Computed values

Within vdW-DF2, (2,4-dimethylpentadienyl)(ethylcyclopentadienyl)ruthenium adsorbed on bare RuAl(110) (coverage 1.00 per nm², intact) (remark: partly dissociated, with a bond stretched by over 18%) is found to have a shortest Ru(ads)–Ru(surf) bond of 2.85 Å.